We ran DFT (PBE) on ordered Ta1.5Nb0.5O5 (Cm) (remark: doubtful: it includes the strain energy of another functional's geometry) and found that its E_mix (ref. Ta2O5 and Nb2O5, both Cmmm) is -0.519 meV/atom.

When ordered Ta0.5Nb1.5O5 (Cm) is calculated with DFT (PBE) (remark: doubtful: it includes the strain energy of another functional's geometry), the E_mix (ref. Ta2O5 and Nb2O5, both Cmmm) is -0.565 meV/atom.

We ran DFT (PBE) on TaNbO5 (Amm2) (remark: doubtful: the cell and its end members may not have kept one structure) and found that its E_mix (ref. Ta2O5 and Nb2O5, both Cmmm) is -1.120 meV/atom.